First-principles data

[r²SCAN+rVV10] amorphous Si₃N₄ with 4.3 NH₂ and 4.3 NH per nm², with adsorbed MoF₆, coverage 0.86 per nm², intact (remark: not checked against measurements; the gap nearly closes, so it's sensitive to the cell and method; one small patch, and a learned potential made the glass; the surface is metastable, as it has a lower form; at best metastable, as a reacted form is lower in r2SCAN+rVV10): adsorption energy (negative if bound) = -1.23 eV
[LAK on r²SCAN geometries] reduced-density amorphous InGaZnO₄ (ρ = 5.53 g cm⁻³), O atom (of a hydroxyl; neighbours Zn at 1.96 Å (which has 4 O), Zn at 2.10 Å (4 O), Zn at 2.20 Å (5 O); H at 0.966 Å; 0.97 Å from the defect) at interstitial H (charge -1; as a hydroxyl; nearest metals Zn at 2.5 Å, Zn at 2.5 Å, Zn at 2.7 Å, Zn at 3.2 Å and Zn at 3.6 Å) (remark: such values missed their lab check; a learned potential made the glass; it may ionize in a larger cell; metals trap two of the electrons, and in HSE06 such forms are almost never as stable as charge +1; includes a lasting rearrangement of the glass): quadrupole coupling C_Q of ¹⁷O = -6.99 MHz, field-gradient asymmetry η = 0.09
[HSE06 on r²SCAN+rVV10 geometries] 2H-WSe₂ (P63/mmc) containing 2.0×10²¹ cm⁻³ substitutional Ta_W defects (12.5% of W sites), bulk layered crystal, periodic array of neutral dopants, at the undoped r2SCAN+rVV10 lattice, no spin-orbit coupling (remark: this method missed its lab check; the sampled k-points may miss some valleys): optical effective mass (undoped host with as many holes in jellium) = 0.798 m_e, unscreened plasma energy (undoped host with as many holes in jellium) = 1.87 eV
[ωB97M-V//ωB97X-D3(BJ)] gaseous ZrCl2(OH)⁻, singlet, anion of: dichloro(hydroxo)zirconium: electronic energy of the triplet relative to the singlet = 0.28 eV